{"compound": "palladium silicide", "space_group": "P-62m, No. 189", "system": "lithium interstitial (Li_{i})", "method": "DFT-r2SCAN", "partial charge on lithium from Bader analysis [e]": 0.84, "local magnetic moment on Li [μB]": 0, "Ω_rel [Å^3]": 12.9, "minimum Li-Pd distance [angstrom]": 2.43, "minimum Li-Si distance [angstrom]": 2.56}
{"compound": "dinickel silicide", "space_group": "Pnma, No. 62", "system": "lithium interstitial (Li_{i})", "method": "DFT-r2SCAN", "partial charge on lithium from Bader analysis [e]": 0.80, "local magnetic moment on Li [μB]": 0, "Ω_rel [Å^3]": 13.5, "minimum Li-Ni distance [angstrom]": 1.93, "minimum Li-Si distance [angstrom]": 2.39}
{"compound": "Li_i in amorphous GeSe", "system": "charge +1, mean over cells", "method": "DFT-r2SCAN", "remark": "a learned potential made the glass", "Q_Bader(Li) at the saddle point of the migration path [e]": 0.91, "total magnetic moment at the transition state of migration [μB]": 0.0, "distance from Li to its nearest atom at the transition state of migration [angstrom]": 2.55, "saddle-point strain energy of the amorphous network during migration [eV]": 0.14}
{"compound": "quartz (silica)", "space_group": "P3221, No. 154", "system": "defect pair of a lithium interstitial and a substitutional aluminum impurity at the silicon site (Li_{i}–Al_{Si}), charge 0, atom: Li with 4 O at 1.91 to 2.00 Å, 1 Al at 2.60 Å and 1 Si at 2.61 Å, part of the defect", "method": "DFT-r2SCAN", "ground-state Bader charge of Li [e]": 0.86}
{"compound": "TiSi2", "space_group": "Cmcm", "system": "Li on Si's site, the lowest of the inequivalent sites", "method": "DFT-r2SCAN", "partial charge on lithium from Bader analysis [e]": 0.82, "local magnetic moment on Li [μB]": 0, "Ω_rel [Å^3]": 0.9, "minimum Li-Si distance [angstrom]": 2.44, "minimum Li-Ti distance [angstrom]": 2.61}